Computed values

A Ga atom (bonded to 4 O; 3.65 Å from the defect) at an O vacancy (charge +2; the missing O was bonded to 2 In and 1 Zn; nearest metals Zn at 2.0 Å, In at 2.1 Å, In at 2.3 Å, Zn at 2.7 Å and Zn at 3.1 Å) in a-InGaZnO4 was studied in LAK on r2SCAN geometries (remark: such values missed their lab check; a learned potential made the glass), where its ⁷¹Ga quadrupolar coupling constant C_Q equals -17.0 MHz.